DFT results

Calculations on the complex formed by the O vacancy and Ge at the Si position in quartz (silicon dioxide) in P3₂21 (spin magnetic moments of 0 and 1 μB in charge states 0 and -1, respectively) with r2SCAN + one-dimensional multiphonon theory with HSE06 coupling (remark: the same atoms are lower as another defect; from an extrapolated curve; such values missed their lab check badly, and real capture can be far faster) yield a direct MPE electron capture cross section at 300 K (initial charge 0) of 1.7e-18 cm².
Calculations on the complex formed by Sc at the Si position and Sc at the Si position in 4H-silicon carbide in P6₃mc (Si_k–Si_k site pair, M(q = -1) = 1 μ_B, M(q = -2) = 0 μ_B) with DD-r2SCAN + one-dimensional multiphonon theory with HSE06 coupling (remark: the pair isn't bound at some charges; from an extrapolated curve; other routes probably dominate; such values missed their lab check badly, and real capture can be far faster) yield a direct non-radiative multiphonon capture cross-section for holes at 300 K, defect initially in charge state -2 of 1.2e-16 cm².
Calculations on Sn on Zn's site in zinc-blende ZnSe in F-43m (net spin 0 μB at charge +2 and 1 μB at charge +1) with r2SCAN + one-dimensional multiphonon theory with HSE06 coupling (remark: other routes probably dominate; such values missed their lab check badly, and real capture can be far faster) yield a direct non-radiative multiphonon capture cross-section for holes at 300 K, defect initially in charge state +1 of 1.4e-20 cm².
Calculations on the complex formed by the Ga vacancy and In at the Ga position in wurtzite gallium(III) nitride in P6₃mc (spin magnetic moments of 1 and 0 μB in charge states -2 and -3, respectively) with DD-r2SCAN + one-dimensional multiphonon theory with HSE06 coupling (remark: such values missed their lab check badly, and real capture can be far faster) yield a direct MPE electron capture cross section at 300 K (initial charge -2) of 2.5e-20 cm².
With r2SCAN + one-dimensional multiphonon theory with HSE06 coupling, we obtain for N at the O position in rutile germania in P4₂/mnm (total spin moment of 1 μB in the +4 charge state and 0 μB in the +3 charge state, with a metastable structure in the +3 charge state) (remark: it has rearranged away from the named sites; the same atoms are lower as another defect; one charge is never the lowest (negative U); one charge would lose its carrier to a band; from an extrapolated curve; other routes probably dominate; depends on where the coupling is taken; such values missed their lab check badly, and real capture can be far faster) a direct MPE electron capture cross section at 300 K (initial charge +4) of 2.1e-16 cm².
Calculations on Cd at the Ti position in tetragonal STO in I4/mcm (total spin moment of 1 μB in the +1 charge state and 0 μB in the 0 charge state, with a metastable structure in the 0 charge state) with HISS + one-dimensional multiphonon theory with HSE06 coupling (remark: depends on the cell's size; may include a distortion of the host itself; other routes probably dominate; such values missed their lab check badly, and real capture can be far faster) yield a direct MPE electron capture cross section at 300 K (initial charge +1) of 6.4e-20 cm².
With HISS + one-dimensional multiphonon theory with HSE06 coupling, we obtain for S at the O position in beta-gallium(III) oxide (O site with Ga coordination number 3 and average bond distance 1.91 Å, supercell moment 1 μB for charge +3, 0 μB for charge +2) (remark: one charge is never the lowest (negative U); the host also self-traps holes; the repulsion is overstated; such values missed their lab check badly, and real capture can be far faster) a direct non-radiative multiphonon capture cross-section for holes at 300 K, defect initially in charge state +2 of 3.9e-24 cm².
Calculations on interstitial H in wurtzite beryllia in P6₃mc (spin magnetic moments of 1 and 0 μB in charge states 0 and -1, respectively) with r2SCAN + one-dimensional multiphonon theory with HSE06 coupling (remark: one charge is never the lowest (negative U); such values missed their lab check badly, and real capture can be far faster) yield a direct MPE electron capture cross section at 300 K (initial charge 0) of 1.3e-17 cm².
With r2SCAN + one-dimensional multiphonon theory with HSE06 coupling, we obtain for Rh at the Hf position in HZO in Pc (spin magnetic moments of 0 and 1 μB in charge states -1 and -2, respectively) (remark: the host also self-traps holes; other routes probably dominate; such values missed their lab check badly, and real capture can be far faster) a direct non-radiative multiphonon capture cross-section for holes at 300 K, defect initially in charge state -2 of 8.4e-20 cm².
Calculations on the complex formed by the As vacancy and Zn at the Ga position in zinc blende gallium(III) arsenide (total spin moment of 1 μB in the +1 charge state and 0 μB in the 0 charge state, with a metastable structure in the 0 charge state) with HSE06 + one-dimensional multiphonon theory (remark: one charge is never the lowest (negative U); one vibration describes it poorly; such values missed their lab check badly, and real capture can be far faster) yield a direct non-radiative multiphonon capture cross-section for holes at 300 K, defect initially in charge state 0 of 1.1e-17 cm², a direct non-radiative multiphonon capture cross-section for holes at 150 K, defect initially in charge state 0 of 2.3e-20 cm², a direct non-radiative multiphonon capture cross-section for holes at 450 K, defect initially in charge state 0 of 7.6e-17 cm², a Cp (300 K, direct multiphonon capture, defect charge q = 0 before capture) of 1.7e-10 cm³/s and an apparent activation energy Eσ for hole capture at charge 0, from the cross-section near 300 K of 0.15 eV.
With DD-r2SCAN + one-dimensional multiphonon theory with HSE06 coupling, we obtain for vanadium at the Zr position in m-zirconium dioxide (spin magnetic moments of 2 and 3 μB in charge states -1 and -2, respectively) (remark: from an extrapolated curve; such values missed their lab check badly, and real capture can be far faster) a direct MPE electron capture cross section at 300 K (initial charge -1) of 6.1e-18 cm².
With HSE06 + one-dimensional multiphonon theory, we obtain for Ta at the Ga position in zinc blende gallium(III) phosphide (spin magnetic moments of 0 and 1 μB in charge states +2 and +1, respectively) (remark: other routes probably dominate; such values missed their lab check badly, and real capture can be far faster) a direct non-radiative multiphonon capture cross-section for holes at 300 K, defect initially in charge state +1 of 6.8e-20 cm², a direct non-radiative multiphonon capture cross-section for holes at 150 K, defect initially in charge state +1 of 1.6e-20 cm², a direct non-radiative multiphonon capture cross-section for holes at 450 K, defect initially in charge state +1 of 1.4e-19 cm², a Cp (300 K, direct multiphonon capture, defect charge q = +1 before capture) of 9.8e-13 cm³/s and an apparent activation energy Eσ for hole capture at charge +1, from the cross-section near 300 K of 0.05 eV.
Calculations on Sb at the Y position in C-type yttria (Y site with O coordination number 6 and average bond distance 2.28 Å, supercell moment 1 μB for charge -1, 0 μB for charge -2) with HSE06 + one-dimensional multiphonon theory (remark: one charge is never the lowest (negative U); such values missed their lab check badly, and real capture can be far faster) yield a direct MPE electron capture cross section at 300 K (initial charge -1) of 1.6e-17 cm², a direct MPE electron capture cross section at 150 K (initial charge -1) of 4.5e-18 cm², a direct MPE electron capture cross section at 450 K (initial charge -1) of 2.7e-17 cm², a direct multiphonon electron capture coefficient at 300 K for the defect in charge state -1 of 2.6e-10 cm³/s and a thermal activation energy of σn near 300 K, electron capture at q = -1 of 0.04 eV.
Calculations on the complex formed by interstitial H and B at the Al position in wurtzite aluminum nitride in P6₃mc (total spin moment of 1 μB in the 0 charge state and 0 μB in the -1 charge state, with a metastable structure in the -1 charge state) with DD-r2SCAN + one-dimensional multiphonon theory with HSE06 coupling (remark: one charge is never the lowest (negative U); such values missed their lab check badly, and real capture can be far faster) yield a direct MPE electron capture cross section at 300 K (initial charge 0) of 2e-14 cm².
With HSE06 + one-dimensional multiphonon theory, we obtain for As at the Al position in α-aluminum oxide in R3̄c (spin magnetic moments of 1 and 0 μB in charge states +1 and 0, respectively) (remark: one charge is never the lowest (negative U); such values missed their lab check badly, and real capture can be far faster) a direct non-radiative multiphonon capture cross-section for holes at 300 K, defect initially in charge state 0 of 1e-20 cm², a direct non-radiative multiphonon capture cross-section for holes at 150 K, defect initially in charge state 0 of 7.4e-21 cm², a direct non-radiative multiphonon capture cross-section for holes at 450 K, defect initially in charge state 0 of 2.7e-20 cm², a Cp (300 K, direct multiphonon capture, defect charge q = 0 before capture) of 8e-14 cm³/s and an apparent activation energy Eσ for hole capture at charge 0, from the cross-section near 300 K of 0.04 eV.
With HISS + one-dimensional multiphonon theory with HSE06 coupling, we obtain for Se at the O position in bixbyite indium(III) oxide (spin magnetic moments of 0 and 1 μB in charge states +4 and +3, respectively) (remark: it has rearranged away from the named sites; one charge is never the lowest (negative U); from an extrapolated curve; other routes probably dominate; such values missed their lab check badly, and real capture can be far faster) a direct MPE electron capture cross section at 300 K (initial charge +4) of 2.6e-18 cm².
With HISS + one-dimensional multiphonon theory with HSE06 coupling, we obtain for Sn on Hf's site next to Ta on Hf's site in monoclinic HfO2 in P21/c (net spin 0 μB at charge +1 and 1 μB at charge 0, in a metastable form at charge 0) (remark: one charge is never the lowest (negative U); from an extrapolated curve; near or past the s-wave limit, so it only shows fast capture; such values missed their lab check badly, and real capture can be far faster) a direct MPE electron capture cross section at 300 K (initial charge +1) of 4.8e-14 cm².
Calculations on Cu on Zn's site next to a vacancy of O in wurtzite ZnO in P63mc (net spin 1 μB at charge +2 and 0 μB at charge +1) with HSE06 + one-dimensional multiphonon theory (remark: from an extrapolated curve; such values missed their lab check badly, and real capture can be far faster) yield a direct non-radiative multiphonon capture cross-section for holes at 300 K, defect initially in charge state +1 of 1.8e-20 cm², a direct non-radiative multiphonon capture cross-section for holes at 150 K, defect initially in charge state +1 of 6.4e-22 cm², a direct non-radiative multiphonon capture cross-section for holes at 450 K, defect initially in charge state +1 of 1.2e-19 cm², a Cp (300 K, direct multiphonon capture, defect charge q = +1 before capture) of 1.6e-13 cm³/s and an apparent activation energy Eσ for hole capture at charge +1, from the cross-section near 300 K of 0.12 eV.
Calculations on Cu on In's site in zinc-blende InP in F-43m (net spin 2 μB at charge 0 and 1 μB at charge -1) with DD-r2SCAN + one-dimensional multiphonon theory with HSE06 coupling (remark: from an extrapolated curve; such values missed their lab check badly, and real capture can be far faster) yield a direct non-radiative multiphonon capture cross-section for holes at 300 K, defect initially in charge state -1 of 1.8e-15 cm².
Calculations on a vacancy of Ge next to interstitial H in zinc-blende SiGe in F-43m (an ordered alloy, net spin 1 μB at charge 0 and 0 μB at charge -1) with DD-r2SCAN + one-dimensional multiphonon theory with HSE06 coupling (remark: the same atoms are lower as another defect; the spin is unsure; a lower electronic state was found; the carrier changes its orbital on the way; from an extrapolated curve; such values missed their lab check badly, and real capture can be far faster) yield a direct MPE electron capture cross section at 300 K (initial charge 0) of 4.7e-16 cm².
Calculations on the complex formed by substitutional S and substitutional Au in diamond cubic silicon in Fd3̄m (spin magnetic moments of 1 and 0 μB in charge states 0 and -1, respectively) with HSE06 + one-dimensional multiphonon theory (remark: such values missed their lab check badly, and real capture can be far faster) yield a direct MPE electron capture cross section at 300 K (initial charge 0) of 3.6e-15 cm², a direct MPE electron capture cross section at 150 K (initial charge 0) of 6.2e-15 cm², a direct MPE electron capture cross section at 450 K (initial charge 0) of 2.5e-15 cm², a direct multiphonon electron capture coefficient at 300 K for the defect in charge state 0 of 7.4e-08 cm³/s and a thermal activation energy of σn near 300 K, electron capture at q = 0 of -0.02 eV.
With HISS + one-dimensional multiphonon theory with HSE06 coupling, we obtain for an oxygen–gallium divacancy in monoclinic IGZO in P2/m (ordered cation arrangement, at the O site with 2 Ga and 2 Zn nearest neighbours, mean distance 1.99 Å, net magnetization 1 μB in charge state +2 and 2 μB in charge state +1, metastable structure in charge state +2) (remark: may be a broken-symmetry spin state; one charge is never the lowest (negative U); the carrier's state changes on the way, so the curve is extrapolated; from an extrapolated curve; other routes probably dominate; such values missed their lab check badly, and real capture can be far faster) a direct MPE electron capture cross section at 300 K (initial charge +2) of 2.7e-21 cm².
With HISS + one-dimensional multiphonon theory with HSE06 coupling, we obtain for Hg at the Ti position in rutile titania in P4₂/mnm (spin magnetic moments of 0 and 1 μB in charge states +2 and +1, respectively) (remark: one charge is never the lowest (negative U); depends on the cell's size; the host also self-traps holes; other routes probably dominate; such values missed their lab check badly, and real capture can be far faster) a direct non-radiative multiphonon capture cross-section for holes at 300 K, defect initially in charge state +1 of 4.1e-17 cm².